[r2SCAN] tetragonal VFe2Rh (P4/mmm, No. 123): logarithmic derivative of the magnetic moment with respect to volume = 1.09, bulk modulus −V(∂P/∂V) = 179 GPa
[r2SCAN] tetragonal WMnPd6 (P4/mmm, No. 123): logarithmic derivative of the magnetic moment with respect to volume = 0.20, bulk modulus −V(∂P/∂V) = 193 GPa
[r2SCAN] ScCoNiSn (F-43m): logarithmic derivative of the magnetic moment with respect to volume = 0.77, bulk modulus −V(∂P/∂V) = 133 GPa
[r2SCAN] orthorhombic Y6Co2Al (Immm, No. 71): logarithmic derivative of the magnetic moment with respect to volume = 3.01, bulk modulus −V(∂P/∂V) = 52.4 GPa
[r2SCAN] tetragonal Pd2NiAl (I4/mmm, No. 139): logarithmic derivative of the magnetic moment with respect to volume = 3.50, bulk modulus −V(∂P/∂V) = 183 GPa
[r2SCAN] hexagonal Ba3RhN3 (P63/m, No. 176): logarithmic derivative of the magnetic moment with respect to volume = 1.54, bulk modulus −V(∂P/∂V) = 53.9 GPa
[r2SCAN] tetragonal Ni9Al2Si (P4/mmm, No. 123): logarithmic derivative of the magnetic moment with respect to volume = 1.18, bulk modulus −V(∂P/∂V) = 213 GPa
[r2SCAN] monoclinic FeNi2Pt8 (C2/m, No. 12): logarithmic derivative of the magnetic moment with respect to volume = 0.83, bulk modulus −V(∂P/∂V) = 243 GPa